Formula; Case; Functional; Remark; Common logarithm of the barrier-crossing frequency per free site, in s⁻¹, from the gas at 1 Torr and 300 °C; Common logarithm of the barrier-crossing frequency per free site, in s⁻¹, from the gas at 1 Torr and 400 °C; log10 k_ads→TS (k in s⁻¹) at 100 °C; log10 k_ads→TS (k in s⁻¹) at 200 °C; log10 k_ads→TS (k in s⁻¹) at 300 °C; log10 k_ads→TS (k in s⁻¹) at 400 °C
α-cristobalite SiO₂(101) with 4.9 Q3 silanols (single Si-OH) per nm²; "reaction O-Co(C5H5)* + H2O2 → O-Co(OOH)* + CpH (co-reactant's ligand exchange; following O-H* + CoCp2 → O-Co(C5H5)* + CpH; the grafted Co is bonded to one O and one OH of the surface), 1.63 nm² cell"; transition-state theory on rev-vdW-DF2//r²SCAN+rVV10; "r2SCAN+rVV10 missed its lab check on barriers; a lower path may exist; a spin crossing wasn't calculated; the products lie above the transition state; the reference surface isn't in its lowest form; the reference surface relaxed to a lower form; the surface rearranged as it relaxed"; 1.8; 1.8; -3.8; -0.1; 2.3; 4.0